First-principles data

r2SCAN meta-GGA predicts that the (F_O–Si_Hf) defect complex in monoclinic HfO2 (charge +1, at a 3-fold site of O, C1 symmetry, atom: the defect's Si, with 5 O as neighbours) has a single-atom (Einstein) wavenumber (stiffest axis, with all other atoms held) of 544 cm-1, a single-atom (Einstein) wavenumber (middle axis, with all other atoms held) of 484 cm-1 and a single-atom (Einstein) wavenumber (softest axis, with all other atoms held) of 476 cm-1.
r2SCAN+rVV10//rev-vdW-DF2 gives OSiO* dissociation to SiO* + O* over the Ru/Si-terminated CsCl-type RuSi(110) slab (remark: the same calculation in rev-vdW-DF2 missed its lab check; the surface itself rearranges; a pose that displaces a surface atom is lower) an activation barrier from the adsorbed reactant of 1.17 eV.
rev-vdW-DF2//r2SCAN+rVV10 gives the etch step (*Ge)2GeF2 + HF(g) → (*Ge)GeF3 + *GeH (HF breaking the Ge-Ge back bond; once the site has reacted with 1 HF) on Ge(111), with one H on each top Ge atom (1.25 nm² cell) (remark: not checked against measurements) an adsorption energy before reaction (negative if bound) of -0.39 eV and a reaction energy (from the separated reactants to the product) of 0.02 eV.
HSE06 (partly with r2SCAN force constants) + T-matrix and Boltzmann transport gives Sr on Ga's site in zinc-blende GaAs (F-43m) (charge -1, Sr relaxed off the site, no free-carrier scattering, 1e20 defects/cm³) (remark: the same calculation in r2SCAN missed its lab check on dopants that give free carriers; from a small supercell, whose images affect the defect strongly) a lattice thermal conductivity at 300 K (with only the defect's mass change) of 44.6 W/(m K).